First-principles data

Task: estimate the PBE result for tetragonal cadmium(II) telluride (I4̄m2) (at the lattice parameters of HgTe) (remark: doubtful).
Answer: density of states within about 0.2 eV of the Fermi level 0.352 states/eV per atom

Q: What does PBEsol give for monoclinic CoGe (C2/m) (+3% shear strain between [010] and [100])?
A: The density of states within about 0.2 eV of the Fermi level is 0.566 states/eV per atom, the energy relative to the unstrained cell is 3.967 meV/atom and the shear stress is 3.279 GPa.

Task: estimate the rSCAN result for rhombohedral distrontium nitride (R3̄m) (at the lattice parameters of Ca₂N).
Answer: density of states within about 0.2 eV of the Fermi level 0.328 states/eV per atom and mean Fermi velocity 4.496 10⁵ m/s

Q: What does PBEsol give for tetragonal NiZrP₂ (P4/nmm)?
A: The density of states within about 0.2 eV of the Fermi level is 0.427 states/eV per atom.

Task: estimate the PBEsol result for trigonal GaAl₃As₄ (P3̄m1) (-3.6% (112̄0) biaxial strain, out-of-plane dimension fixed).
Answer: density of states within about 0.2 eV of the Fermi level 0.251 states/eV per atom, energy relative to the unstrained cell 32.46 meV/atom and mean in-plane stress, positive in tension -8.553 GPa

Task: estimate the PW91 result for orthorhombic TaW (Cmmm) (uniaxial [010] strain of +3%).
Answer: density of states within about 0.2 eV of the Fermi level 0.724 states/eV per atom and mean Fermi velocity 6.626 10⁵ m/s

Q: What does PBEsol give for Au2SnS3 (Imm2) (on the lattice of Au2SnSe3) (remark: doubtful: the cells may differ in a second way, such as a distortion that only some of them made, so their differences needn't come from the stated change)?
A: The density of states within about 0.2 eV of the Fermi level is 0.182 states/eV per atom.

Task: estimate the r2SCAN+rVV10 result for TaSnS4 (P2/m) (on the lattice of TaPtS4).
Answer: density of states within about 0.2 eV of the Fermi level 0.367 states/eV per atom

Q: What does AM05 give for La2Pd3IrSi4 (P4mm) (on the lattice of La2Pd3IrGe4)?
A: The density of states within about 0.2 eV of the Fermi level is 0.580 states/eV per atom.

Task: estimate the PBEsol result for Ge9C (R3m).
Answer: density of states within about 0.2 eV of the Fermi level 0.080 states/eV per atom

Task: estimate the r²SCAN result for tetragonal Sr₂NbTiO₆ (P4/mmm).
Answer: density of states within about 0.2 eV of the Fermi level 0.198 states/eV per atom

Q: What does SCAN give for AgAl3 (I4/mmm)?
A: The density of states within about 0.2 eV of the Fermi level is 0.325 states/eV per atom and the mean Fermi velocity is 13.59 10⁵ m/s.

Q: What does PBEsol give for PdCuPtSn (F-43m) (at 5 GPa)?
A: The density of states within about 0.2 eV of the Fermi level is 0.369 states/eV per atom and the mean Fermi velocity is 9.652 10⁵ m/s.

Task: estimate the PBEsol result for orthorhombic Pd₂GeSi (Pmc2₁).
Answer: density of states within about 0.2 eV of the Fermi level 0.254 states/eV per atom

Q: What does PBE give for orthorhombic Ag₃AuCu₂Sn₂ (Amm2) (-2.25% (001) biaxial strain)?
A: The density of states within about 0.2 eV of the Fermi level is 0.260 states/eV per atom and the mean in-plane stress, positive in tension is -1.802 GPa.

Task: estimate the WC result for cubic Laves phase ScAl₂.
Answer: density of states within about 0.2 eV of the Fermi level 0.615 states/eV per atom